Calculated properties

| formula | space group | system | method | remark | result |
|---|---|---|---|---|---|
| hexagonal BaPtSb | P$\bar{6}$m2 | (11$\bar{2}$0) slab, 9.1 Å film | PBE | - | density of states within about 0.2 eV of the Fermi level 0.807 states/eV per atom |
| monoclinic SnSiS$_2$Se$_2$ | Pm | - | PBE+D3(BJ) | - | volume 21.7 Å³/atom |
| monoclinic NiAgAl$_2$ | C2/m | (010) slab, 5.7 Å film | vdW-DF | doubtful: it includes the strain energy of another functional's geometry | surface energy 1.16 J/m2 |
| rhombohedral ordered In$_{0.5}$Ga$_{0.5}$S | R3m | two-dimensional structure, 1 layer | r2SCAN+D3(BJ) | doubtful | ionization energy 6.47 eV |
| trigonal Co$_2$NiSi$_6$ | P$\bar{3}$m1 | (10$\bar{1}$0) slab, 9.8 Å film | PET-OMat-S (machine-learned potential) | - | surface energy 1.73 J/m2 |
| ZrTiSnSe6 | Cm | - | PBE+D3(BJ) | - | mean spacing of the layers 5.934 Å |
| tetragonal PbSnO$_2$ | P4mm | two-dimensional structure, 3 layers | r2SCAN | doubtful: the gap is so narrow that the bands may be crossed or inverted | calculated band gap 0.06 eV |
| monoclinic Al$_3$P$_2$As | Cm | - | SevenNet-0+D3(BJ) (machine-learned potential) | - | shear modulus (Hill average) 30.92 GPa; Young's modulus (Hill average) 83.15 GPa |
| Si3GeO8 | P3 | - | PBE | - | density 2.373 g/cm³; mean distance to the nearest neighbour 1.632 Å; lattice constant a 5.118 Å; lattice constant c 8.790 Å; mean distance from Si to its 4 nearest neighbours 1.625 Å; mean distance from Ge to its 4 nearest neighbours 1.748 Å |
| monoclinic VMoGe$_4$ | P2$_1$/m | - | PBEsol | - | density of states within about 0.4 eV of the Fermi level 0.431 states/eV per atom |
| tetragonal Cs$_2$LiInCl$_4$ | P4mm | Cl-site S (next to 1 Li), 1 in 16 | SCAN | doubtful: it includes the strain energy of another functional's geometry | substitution energy 3.58 eV |
| trigonal Hg$_3$SeTe$_2$ | P3m1 | (11$\bar{2}$0) slab, 4.5 Å film | LDA | doubtful: it includes the strain energy of another functional's geometry | surface energy 0.34 J/m2 |